SrIr$_{2}$Zn (R$\bar{3}$m, no. 166); r²SCAN; calculated fundamental gap including spin–orbit effects: 0.00 eV
CeK<sub>2</sub>CsI<sub>8</sub> (P2/m); r2SCAN+rVV10; calculated fundamental gap including spin–orbit effects: 0.00 eV
La$_{3}$BiTe$_{2}$ (Cmmm, no. 65); r2SCAN+rVV10; calculated fundamental gap including spin–orbit effects: 0.00 eV
MgIrPtZn (F$\bar{4}$3m, no. 216); r²SCAN; calculated fundamental gap including spin–orbit effects: 0.00 eV
SrAu$_{2}$(NH$_{3}$)$_{2}$ (C2/m, no. 12); HSE; calculated fundamental gap including spin–orbit effects: 0.00 eV
La$_{3}$CuAl$_{3}$Sn$_{2}$ (P$\bar{6}$2m, no. 189); r²SCAN; calculated fundamental gap including spin–orbit effects: 0.00 eV
HfNi$_{4}$Ru (F$\bar{4}$3m, no. 216); r²SCAN; calculated fundamental gap including spin–orbit effects: 0.00 eV
Ba$_{2}$CuAu$_{6}$Si (R$\bar{3}$m, no. 166); r²SCAN; calculated fundamental gap including spin–orbit effects: 0.00 eV
TiMnPt$_{14}$ (P4/mmm, no. 123); r²SCAN; calculated fundamental gap including spin–orbit effects: 0.00 eV
trirutile CuTa$_{2}$O$_{6}$; r²SCAN; calculated fundamental gap including spin–orbit effects: 0.00 eV [expt.: CuTa2O6 (phase not stated): band gap 2.4 eV (approximate)]
MnGaSn2S5 (Cmc21); r2SCAN+rVV10; calculated fundamental gap including spin–orbit effects: 0.00 eV
Y$_{3}$HfBi$_{5}$ (P6$_{3}$/mcm, no. 193); r2SCAN+rVV10; calculated fundamental gap including spin–orbit effects: 0.00 eV